Formula  Space group  Case  Method  Remark  Result  experiment
FeGa  R-3m  Li dopant on a Fe site (Li_Fe) (site 1 of 3), sublattice concentration 1/13  DFT-r2SCAN  doubtful  substitution energy 0.57 eV  -
YZrSe3  P2_1/m  -  r2SCAN+SOC  -  density of states within about 0.2 eV of the Fermi level 0.580 states/eV per atom  -
PdMoP2  P6_3/mmc  neutral P vacancy defect (Vac_P), 32 atoms per supercell  DFT-PBEsol  -  density of states within about 0.4 eV of the Fermi level 0.391 states/eV per atom  -
Eu2MgZnAl6  C222  -  DFT-r2SCAN  -  net magnetic moment 1.40 μB per atom  -
MgYPd5P2  P4/mmm  -  DFT-r2SCAN  -  lattice constant a 4.086 Å; lattice constant c 8.514 Å  -
Cs5AgBr4  I4/mmm  K dopant on a Cs site (K_Cs) (next to 6 Br), with 10% potassium  DD-r2SCANH  -  calculated widest gap near the Fermi level 3.177 eV; calculated gap between filled and empty levels 3.177 eV  -
Ba2SrO3  Immm  -  DFT-r2SCAN  -  formation energy -2.81 eV per atom  -
AgBiSF2(100) surface  Cmcm  7.6 Å thick layer  HISS+SOC  -  calculated smallest direct gap 3.924 eV  -
ScVO3  R-3  -  DFT (LDA)  doubtful: it includes the strain energy of another functional's geometry  formation energy -3.19 eV per atom  -
AcZn2VN4  I-42m  -  SevenNet-0 (machine-learned potential)  -  formation energy -0.71 eV per atom  -
LaPt4Ag  F-43m  Cd dopant on an Ag site (Cd_Ag), sublattice concentration 1/4  DFT-r2SCAN  -  lattice constant a 7.647 Å; mean distance from the doped site to its 16 nearest neighbours 3.209 Å; change in volume per atom 0.385 %  -
Nb3Au  Pm-3n  Sb dopant on a Nb site (Sb_Nb), with 2.08% antimony  DFT-PBEsol  -  density of states within about 0.4 eV of the Fermi level 1.081 states/eV per atom  -
NiAu2Zn(110) surface  P4mm  6.0 Å thick layer  DFT-HSE06  doubtful  work function 4.87 eV  -
hexagonal GeSb4Te7  -  Ir dopant on a Ge site (Ir_Ge), sublattice concentration 1/4  PET-OMat-S (machine-learned potential)  doubtful: it includes the strain energy of another functional's geometry  substitution energy 0.76 eV  -
In3GaTeSe3  Pmn2_1  neutral Se-on-Ga antisite defect (Se_Ga), 32 atoms per supercell  HSE06+D3(BJ)  -  calculated widest gap near the Fermi level 0.942 eV; calculated gap between filled and empty levels 0.942 eV; net spin moment of the cell 1 μB; largest spin moment on one atom 0.486 μB  -
TiCo5Al4  P4/mmm  -  MACE-MPA-0 (machine-learned potential)  without LO-TO splitting  highest zone-center phonon frequency 377 cm⁻¹  -
InAl3B2As6  P1  Ge dopant on a B site (Ge_B) (site 1 of 2), sublattice concentration 1/4  r2SCAN+D3(BJ)-ATM  -  substitution energy -1.03 eV  -
Zr5Rh4Cu(110) surface  P4/mmm  7.0 Å thick layer  AM05  doubtful: it includes the strain energy of another functional's geometry  surface energy 1.80 J/m²  -
Ni7In3(010) surface  C2/m  7.6 Å thick layer  DFT-r2SCAN  -  density of states within about 0.2 eV of the Fermi level 1.009 states/eV per atom  -
In4Hf2SnO12  P1  -  MVS  -  onset of strong absorption (10 per μm) 4.637 eV; reflectance at 589 nm 11.49 %; refractive index at 589 nm 2.026; extinction coefficient at 589 nm 0.000; refractive index at 193 nm 2.327; extinction coefficient at 193 nm 0.590  -
YScCu2  P4/mmm  (110) surface, 7.0 Å film  DFT-r2SCAN  -  work function 3.30 eV  -
Ti3TlC  Pm-3m  -  MACE-MPA-0 (machine-learned potential)  -  shear modulus (Hill average) 79.07 GPa; Young's modulus (Hill average) 197.0 GPa; elastic constant C11 227.5 GPa; elastic constant C12 80.08 GPa; elastic constant C44 82.85 GPa; Poisson's ratio (Hill average) 0.246  -
cubic Y2O3  Ia-3  -  DFT-HSE06  -  lattice constant a 10.59 Å  a = 10.6 Å
Ta2PdS6  C2/m  Ru dopant on a Ta site (Ru_Ta), sublattice concentration 1/6  HSE06+D3(BJ)  -  density of states within about 0.4 eV of the Fermi level 0.114 states/eV per atom  -